Si(111), with one H on each top Si atom, etch step (*Si)Si(OH)3 + H2O(g) + NH3(g) → *SiH + NH3(g) + Si(OH)4(g) (H2O breaking the last Si-Si back bond, with NH3 as the proton's relay; once the site has reacted with 2 H2O), 1.15 nm² cell by transition-state theory on HSE06-D3(BJ)//r2SCAN+rVV10 with a CCSD(T) cluster correction (remark: r2SCAN+rVV10 missed its lab check on barriers; a higher saddle may lie on the way) → log10 of the rate constant of crossing the barrier in s⁻¹ (from the adsorbed state, 25 °C) -5.8, log10 of the rate constant of crossing the barrier in s⁻¹ (from the adsorbed state, 250 °C) 1.2, log10 of the rate constant of crossing the barrier in s⁻¹ (from the adsorbed state, 600 °C) 4.9